DFT results

Formula	Case	Functional	Remark	avg. ΔBE(Ga 2p) (32 Ga sites, vs. mean Ga BE of the defect-free film) [eV]	Ga 2p CLS (min. of 32 Ga sites, site BE minus average Ga BE in the defect-free film) [eV]	XPS binding-energy shift of Ga 2p from the gallium average in the defect-free film (highest value among 32 sites where the probed atom is Ga) [eV]	Mean Ga 2p core-level binding-energy shift over the 28 sites bonded to 4 O (relative to the Ga mean in the defect-free film) [eV]	Mean Ga 2p core-level binding-energy shift over the 4 sites bonded to 5 O (relative to the Ga mean in the defect-free film) [eV]
amorphous oxide of In and Ga in the atomic ratio 1:5	metal atom (of those within 4 Å) whose 1s level changes most at an O vacancy (charge +2)	r²SCAN ΔSCF	not checked against measurements; a learned potential made the glass; without the cell's charged background, about 0.2 eV higher per unit of positive charge; some sites include a lasting rearrangement of the glass	0.40	-0.78	1.09	0.48	-0.11